Simulation summary

[LDA+SOC] trigonal ordered NbS0.5Se1.5 in P-3m1 (remark: doubtful): electronic DOS in a window of about ±0.4 eV centered on the Fermi energy = 0.703 states/eV per atom
[PBE+SOC] IrO2 in Pa-3, +2% biaxial strain in the (111) plane (remark: doubtful): electronic DOS in a window of about ±0.4 eV centered on the Fermi energy = 0.596 states/eV per atom
[DFT-PBE] monoclinic Nb2TiN3 in C2/m, (001) biaxial strain, ε = -3.6%: electronic DOS in a window of about ±0.4 eV centered on the Fermi energy = 0.435 states/eV per atom, strain energy = 39.51 meV/atom, mean in-plane normal stress in the tension-positive convention = -17.46 GPa
[DFT (LDA)] hexagonal ScB5N6 in P-6m2, using the AlB5N6 cell parameters (remark: doubtful): electronic DOS in a window of about ±0.4 eV centered on the Fermi energy = 0.093 states/eV per atom
[revPBE] orthorhombic RuCaO3 in Imma: electronic DOS in a window of about ±0.4 eV centered on the Fermi energy = 0.499 states/eV per atom, spin polarization near the Fermi level = -36.34 %, maximum spin magnetic moment on a single atom = 1.017 μ_B
[DFT (LDA)] trigonal GeSi5C5Sn in P3m1, +2.4% equibiaxial strain in (0001), other strain components zero: electronic DOS in a window of about ±0.4 eV centered on the Fermi energy = 0.162 states/eV per atom
[RPBE] TaNbC2 in P-6, at 10 GPa: electronic DOS in a window of about ±0.4 eV centered on the Fermi energy = 0.515 states/eV per atom
[DFT-PBE] MnFe2Ni9 in P4/mmm, +1% biaxial strain in the (001) plane: electronic DOS in a window of about ±0.4 eV centered on the Fermi energy = 0.810 states/eV per atom, spin polarization near the Fermi level = -34.31 %, maximum spin magnetic moment on a single atom = 3.144 μ_B
[DFT-PBEsol] orthorhombic TaZrHf6N8 in Fmm2, +3% equibiaxial strain in (100), other strain components zero: electronic DOS in a window of about ±0.4 eV centered on the Fermi energy = 0.298 states/eV per atom, mean in-plane normal stress in the tension-positive convention = 18.51 GPa
[DFT-PBE] rhombohedral In2Al7Ni6 in R3, -1.2% strain applied along the [1-100] axis: electronic DOS in a window of about ±0.4 eV centered on the Fermi energy = 0.298 states/eV per atom, strain energy = 1.220 meV/atom, uniaxial normal stress (compression negative) = -2.133 GPa
[PBE+D3(BJ)] Mo3ReS8 in P-6m2: electronic DOS in a window of about ±0.4 eV centered on the Fermi energy = 0.256 states/eV per atom, spin polarization near the Fermi level = 9.35 %, maximum spin magnetic moment on a single atom = 0.173 μ_B
[DFT-r2SCAN] rhombohedral NbZr2Hf2O10 in R-3m (remark: doubtful): electronic DOS in a window of about ±0.4 eV centered on the Fermi energy = 0.266 states/eV per atom
[optB88-vdW] trigonal Re2Mo2S7Se in P3m1: electronic DOS in a window of about ±0.4 eV centered on the Fermi energy = 0.415 states/eV per atom
[WC] orthorhombic Co5Fe6V in Cmmm, under +2.25% shear between [100] and [010] (remark: doubtful): electronic DOS in a window of about ±0.4 eV centered on the Fermi energy = 0.771 states/eV per atom, spin polarization near the Fermi level = -44.09 %, maximum spin magnetic moment on a single atom = 2.789 μ_B
[DFT-PBE] tetragonal Cu2HgAgLa4Sb8 in I-42m (remark: doubtful): electronic DOS in a window of about ±0.4 eV centered on the Fermi energy = 0.214 states/eV per atom
[TPSS] rhombohedral VMn3Na2O8 in R-3m: electronic DOS in a window of about ±0.4 eV centered on the Fermi energy = 0.471 states/eV per atom, spin polarization near the Fermi level = 2.69 %, maximum spin magnetic moment on a single atom = 2.681 μ_B
[PW91] orthorhombic AgNi2MgGe2 in Pmn21: electronic DOS in a window of about ±0.4 eV centered on the Fermi energy = 0.405 states/eV per atom
[PBE+D3(BJ)] hexagonal MoWV2S8 in P-6m2, -2% strain applied along the [1-100] axis: electronic DOS in a window of about ±0.4 eV centered on the Fermi energy = 0.305 states/eV per atom, spin polarization near the Fermi level = -16.61 %, maximum spin magnetic moment on a single atom = 0.579 μ_B, strain energy = 4.385 meV/atom, uniaxial normal stress (compression negative) = -4.155 GPa
[DFT-PBE] tetragonal Ti3YBa2O8 in P4/mmm, under +3% shear between [001] and [100]: electronic DOS in a window of about ±0.4 eV centered on the Fermi energy = 0.321 states/eV per atom, strain energy = 2.796 meV/atom, shearing stress = 2.280 GPa
[DFT-PBEsol] Cu9In2Sn in P-3m1: electronic DOS in a window of about ±0.4 eV centered on the Fermi energy = 0.277 states/eV per atom
[optB88-vdW] tetragonal Ta11MgSi8 in P4/m: electronic DOS in a window of about ±0.4 eV centered on the Fermi energy = 0.369 states/eV per atom
[DFT-r2SCAN] hexagonal Ga2Ca in P63/mmc: electronic DOS in a window of about ±0.4 eV centered on the Fermi energy = 0.118 states/eV per atom
[r2SCAN+rVV10] Au3Ag4In5 in P3m1, +1% biaxial strain in the (0001) plane: electronic DOS in a window of about ±0.4 eV centered on the Fermi energy = 0.333 states/eV per atom
[DFT-PBEsol] trigonal YSc2N3 in P-3m1: electronic DOS in a window of about ±0.4 eV centered on the Fermi energy = 0.040 states/eV per atom
[DFT-r2SCAN] Ge5SnSiC5 in Pm: electronic DOS in a window of about ±0.4 eV centered on the Fermi energy = 0.123 states/eV per atom
[MS2] rhombohedral Co6Nb7 in R-3m, -0.5% strain applied along the [0001] axis: electronic DOS in a window of about ±0.4 eV centered on the Fermi energy = 0.945 states/eV per atom
[rev-vdW-DF2] Ti5V2C2N5 in R3m, +3% biaxial strain in the (0001) plane: electronic DOS in a window of about ±0.4 eV centered on the Fermi energy = 0.481 states/eV per atom
[SCAN] Ta3W3C5 in Cm: electronic DOS in a window of about ±0.4 eV centered on the Fermi energy = 0.360 states/eV per atom
[DFT-PBE] trigonal ordered NbSe1.5Te0.5 in P-3m1, ordered, space group P-3m1, 5% unlike pairs (remark: doubtful): electronic DOS in a window of about ±0.4 eV centered on the Fermi energy = 0.745 states/eV per atom
[DFT-PBE] monoclinic Ni5Pd2IrSi8 in Pm: electronic DOS in a window of about ±0.4 eV centered on the Fermi energy = 0.307 states/eV per atom
[DFT-PBE] tetragonal Al8Cu4Y in I4/mmm, (100) biaxial strain, ε = +2%: electronic DOS in a window of about ±0.4 eV centered on the Fermi energy = 0.288 states/eV per atom, strain energy = 6.928 meV/atom
[DFT-PBE] T2-Mo5B2Si: electronic DOS in a window of about ±0.4 eV centered on the Fermi energy = 0.609 states/eV per atom